Computed values

crystal; symmetry; case; theory; remark; result
HfCu2In; -; thin (110)-oriented layer, ≈9 Å thick, Cu → Ni substitution at the outermost Cu sites; GGA-PBEsol; -; density of states within about 0.2 eV of the Fermi energy 0.613 states/eV per atom
Hf3Cu4Si2; P-62m; (10-10) surface, 10.8 Å film; HSE; -; density of states within about 0.2 eV of the Fermi energy 0.358 states/eV per atom
Hf2TiNi; P4/mmm; (110) surface plane, d_slab = 11.0 Å; SG4; -; density of states within about 0.2 eV of the Fermi energy 1.158 states/eV per atom
MoIr8; -; thin (100)-oriented layer, t_film ≈ 8 Å, surface ∥ parent {110}_cubic; GGA-PBEsol; -; density of states within about 0.2 eV of the Fermi energy 1.049 states/eV per atom
Ti3In2; -; thin (10-11)-oriented layer, approx. thickness: 8 Å, orientation: {411} (parent cubic basis), substitution: Tl for outermost In; DFT-LDA; -; "density of states within about 0.2 eV of the Fermi energy 1.427 states/eV per atom; spin polarization near the Fermi level -11.62 %; maximum local spin moment 0.829 Bohr magnetons"
Sc3Pt3CuGe2; P-62m; -; r²SCAN; -; density of states within about 0.2 eV of the Fermi energy 0.472 states/eV per atom
La5AgZn4; P4/mmm; (110) surface, 10.5 Å film; GGA-PBEsol; doubtful: the cells may differ in a second way, such as a distortion that only some of them made, so their differences needn't come from the stated change; density of states within about 0.2 eV of the Fermi energy 0.947 states/eV per atom
Pd5Zn4Al; P4/mmm; -; HSE; -; density of states within about 0.2 eV of the Fermi energy 0.255 states/eV per atom